First-principles data

HfMnInS3 (space group Cmcm, No. 63), neutral manganese vacancy, cell size N_atoms = 36 | DFT (r2SCAN) (remark: not the ground state) | DOS within ~0.4 eV of EF: 0.207 states/eV per atom | spin polarization ratio near the Fermi energy: -88.53 % | total spin moment ms of the cell: 21 μB | highest spin moment of any atom: 3.972 μB
Sr3Pd7In2 (space group R-3m), Ba substituting for Sr (20-fold site), 1 in 12 | DFT (r2SCAN) | DOS within ~0.4 eV of EF: 0.413 states/eV per atom
Ag2GaS3 (space group Cc, No. 9), selenium substitutional on sulfur (site 3 of 3), 1 out of 24 | DFT-PBEsol | DOS within ~0.4 eV of EF: 0.490 states/eV per atom
GdPt2Ge2 (space group P4/nmm, No. 129) | DFT-PBEsol | DOS within ~0.4 eV of EF: 0.759 states/eV per atom | spin polarization ratio near the Fermi energy: -34.07 % | highest spin moment of any atom: 6.992 μB
Nb3CN2 (space group P-6m2, No. 187), neutral niobium vacancy (site 3 of 3), cell size N_atoms = 48 | TM | DOS within ~0.4 eV of EF: 0.368 states/eV per atom
NbPt3 (space group I4/mmm), neutral Nb vacancy, 36-atom cell | DFT (r2SCAN) | DOS within ~0.4 eV of EF: 0.588 states/eV per atom
La2Rh3NiAs4 (space group P-4m2, No. 115), germanium substitutional on arsenic (site 3 of 3), 25% Ge doping | v2-sregTM | DOS within ~0.4 eV of EF: 0.643 states/eV per atom
Mo2NiAl5 (space group P4/mmm, No. 123), rhenium substitutional on molybdenum (next to 12 Al), 1 out of 8 | DFT-PBEsol | DOS within ~0.4 eV of EF: 0.648 states/eV per atom
L12 CrPt3 (space group Pm-3m), Ge substituting for Pt, 16.7% Ge | HSEsol (remark: doubtful: the cells may be in different spin or electronic states, so their differences needn't come from the stated change) | DOS within ~0.4 eV of EF: 0.418 states/eV per atom | spin polarization ratio near the Fermi energy: 19.57 % | total spin moment ms of the cell: 7.946 μB | highest spin moment of any atom: 3.592 μB
ZrTi2V3C6 (space group C2/m, No. 12), molybdenum substitutional on titanium, 1 out of 4 | hybrid DFT (HSE06) | DOS within ~0.4 eV of EF: 0.325 states/eV per atom
α-NbPd3, cadmium substitutional on palladium (site 1 of 2), 1 out of 27 | DFT-PBEsol | DOS within ~0.4 eV of EF: 0.511 states/eV per atom
LaY3Si4 (space group Amm2, No. 38) | DFT-PBEsol | DOS within ~0.4 eV of EF: 0.589 states/eV per atom | modulus of rigidity (Hill average): 60.81 GPa | Hill-averaged Young's modulus: 147.6 GPa | largest normal-mode wavenumber at the simulation cell's Brillouin-zone center: 380.6 cm-1 | LaSi–YSi mixing energy (Cmcm endmembers as reference): 30.29 meV/atom | polycrystalline Poisson's ratio ν (Hill average): 0.213
Nb2SiSTe (space group P3m1, No. 156) | rev-vdW-DF2 | DOS within ~0.4 eV of EF: 0.404 states/eV per atom
Zr3Cr8Al (space group P3m1, No. 156), neutral zirconium vacancy (next to 12 Cr and 4 Zr), cell size N_atoms = 36 | HISS | DOS within ~0.4 eV of EF: 0.676 states/eV per atom
Au2Ag7Sn3 (space group Amm2, No. 38) | DFT-PBEsol (remark: doubtful) | DOS within ~0.4 eV of EF: 0.314 states/eV per atom
Fe3O4 (ferrosoferric oxide) (space group Amm2, No. 38), scandium substitutional on iron (site 1 of 2), 1 out of 18 | DFT (r2SCAN) | DOS within ~0.4 eV of EF: 0.238 states/eV per atom | spin polarization ratio near the Fermi energy: -14.83 % | total spin moment ms of the cell: 5 μB | highest spin moment of any atom: 3.904 μB